* Ge₃Si₃N₈ (space group R-3m, No. 166), neutral Ge vacancy (V(Ge)) (6-fold site), 28-site supercell: PBE average outward relaxation of the first-neighbor shell around the defect 0.071 Å, largest host-atom relaxation distance 0.072 Å
* Si2CGe (space group R3m), neutral C vacancy, 28-atom cell: PBE average outward relaxation of the first-neighbor shell around the defect -0.239 Å, largest host-atom relaxation distance 1.449 Å
* CdZn₅S₆ (space group P3m1, No. 156), neutral S vacancy (V(S)) (site 4 of 6), 36-site supercell: PBE average outward relaxation of the first-neighbor shell around the defect -0.083 Å, largest host-atom relaxation distance 0.785 Å
* TaMnB4 (space group R3m), neutral B vacancy (site 2 of 4), under +1% of biaxial strain in the (0001) plane, 24-atom cell: PBEsol average outward relaxation of the first-neighbor shell around the defect 0.181 Å, largest host-atom relaxation distance 0.195 Å
* IrPt₂Ni₅Si₈ (space group Pm, No. 6), neutral Pt vacancy (V(Pt)) (next to 1 Ir, 2 Ni, 1 Pt and 6 Si), 32-site supercell: PBEsol average outward relaxation of the first-neighbor shell around the defect -0.074 Å, largest host-atom relaxation distance 0.203 Å
* InGaTe₂ (space group P-6m2, No. 187), neutral In vacancy (V(In)), 32-site supercell: PBE+D3(BJ) average outward relaxation of the first-neighbor shell around the defect -0.733 Å, largest host-atom relaxation distance 1.340 Å
* WTaS4 (space group P-3m1), neutral S-on-W antisite, 48-atom cell: PBE+D3(BJ) average outward relaxation of the first-neighbor shell around the defect 0.055 Å, largest host-atom relaxation distance 0.122 Å
* HfSn₂GeO₈ (space group Cmm2, No. 35), neutral O vacancy (V(O)) (site 1 of 4), 24-site supercell: LDA average outward relaxation of the first-neighbor shell around the defect -0.146 Å, largest host-atom relaxation distance 0.608 Å
* In₂GeSiO₇ (space group Cm, No. 8), neutral In vacancy (V(In)), 33-site supercell: PBEsol average outward relaxation of the first-neighbor shell around the defect 0.321 Å, largest host-atom relaxation distance 0.656 Å
* CaRu₂Ge₂ (space group I4/mmm, No. 139), neutral Ca on the Ru site (Ca(Ru)), 25-site supercell: PBE average outward relaxation of the first-neighbor shell around the defect 0.247 Å, largest host-atom relaxation distance 0.247 Å
* Ga2Al5As7 (space group P1), neutral Ga-on-Al antisite (site 3 of 3), 28-atom cell: PBEsol average outward relaxation of the first-neighbor shell around the defect 0.006 Å, largest host-atom relaxation distance 0.006 Å
* Nb2S3Se (space group P-6m2), neutral S vacancy (site 2 of 3), 36-atom cell: PBE+D3(BJ) average outward relaxation of the first-neighbor shell around the defect 0.195 Å, largest host-atom relaxation distance 0.553 Å
* NiPtF6 (space group R-3), neutral Pt vacancy, 32-atom cell: PBEsol average outward relaxation of the first-neighbor shell around the defect 0.164 Å, largest host-atom relaxation distance 0.237 Å
* Hf₃SSe₅ (space group Cm, No. 8), neutral Se vacancy (V(Se)) (site 1 of 5), 27-site supercell: PBE+D3(BJ) average outward relaxation of the first-neighbor shell around the defect 0.280 Å, largest host-atom relaxation distance 0.282 Å
* Fe₃Co₂Ni (space group P4/mmm, No. 123), neutral Ni vacancy (V(Ni)), 24-site supercell: PBEsol (remark: doubtful: the result may have an error that comes from the set-up or the analysis) average outward relaxation of the first-neighbor shell around the defect -0.048 Å
* PtPd₂ (space group I4/mmm, No. 139), neutral Pt vacancy (V(Pt)), 27-site supercell: PBE average outward relaxation of the first-neighbor shell around the defect -0.049 Å, largest host-atom relaxation distance 0.065 Å
* Pt₅S₄Se₆ (space group P1, No. 1), neutral Pt vacancy (V(Pt)) (site 2 of 5), 30-site supercell: PBE+D3(BJ) average outward relaxation of the first-neighbor shell around the defect 0.084 Å, largest host-atom relaxation distance 0.198 Å
* TaWS2Se2 (space group P3m1), neutral Se-on-W antisite, 24-atom cell: PBE+D3(BJ) average outward relaxation of the first-neighbor shell around the defect 0.101 Å, largest host-atom relaxation distance 0.190 Å
* Mo2S3Te (space group P3m1), neutral S vacancy (site 2 of 3), 24-atom cell: PBE+D3(BJ) average outward relaxation of the first-neighbor shell around the defect -0.015 Å, largest host-atom relaxation distance 0.064 Å
* novgorodovaite (CaCH₂O₃Cl), neutral Cl vacancy (V(Cl)), 32-site supercell: PBEsol average outward relaxation of the first-neighbor shell around the defect 0.158 Å, largest host-atom relaxation distance 0.251 Å
* Ga₂Al₃P₂As₃ (space group Cm, No. 8), neutral Ga vacancy (V(Ga)) (next to 1 As and 3 P), 30-site supercell: PBE average outward relaxation of the first-neighbor shell around the defect -0.067 Å, largest host-atom relaxation distance 0.156 Å
* TaNbN2 (space group Imm2), neutral N vacancy, 32-atom cell: LDA average outward relaxation of the first-neighbor shell around the defect 0.009 Å, largest host-atom relaxation distance 0.024 Å
* zinc-blende ZnS (space group F-43m, No. 216), neutral Zn vacancy (V(Zn)), 32-site supercell: PBE average outward relaxation of the first-neighbor shell around the defect -0.045 Å, largest host-atom relaxation distance 0.056 Å
* Pb3ZrTi2O9 (space group Pmm2), neutral Zr-on-Pb antisite (site 2 of 2), 30-atom cell: PBE average outward relaxation of the first-neighbor shell around the defect -0.142 Å, largest host-atom relaxation distance 0.681 Å